Task: estimate the r2SCAN+rVV10 result for the (100) 180° domain wall in orthorhombic Pca21 Zr₀.₇₅Hf₀.₂₅O₂ (with the tetragonal pattern reversed and the polar layers in register, cations ordered with one Hf in each 12-atom cell) (remark: not checked against measurements; the functionals may have ended in unlike forms of the wall).
Answer: domain-wall energy 233.8 mJ/m²

Task: estimate the HSE06 on r2SCAN+rVV10 geometries result for the (010) 180° domain wall in orthorhombic Pca21 HfO₂ (wall of local Pbca symmetry, tetragonal pattern inverted, polar layers in registry, transverse strain 0% (a) and +1.5% (b)) (remark: not checked against measurements).
Answer: domain-wall energy -6.6 mJ/m²